Simulation summary

crystal & space group & system & functional & formation enthalpy [eV atom⁻¹] \\
\hline
La$_{10}$MnGa$_3$ & P6$_3$/mmc, no. 194 & - & PBE & -0.18 \\
ScAlO3 & R-3 & R3 order with 64% unlike pairs & SevenNet-0 (machine-learned potential) & -3.27 \\